First-principles data

- Al7BN8 (space group Cm), Ag in an interstitial position, alloy with an ordered atomic arrangement: DD-RSH-CAM (remark: this charge state isn't settled) dNN(Ag–N) at q = +5 2.22 Å, dNN(Ag–N) at q = +4 2.18 Å, dNN(Ag–B) at q = +1 1.99 Å, dNN(Ag–B) at q = 0 2.04 Å, dNN(Ag–B) at q = -1 1.99 Å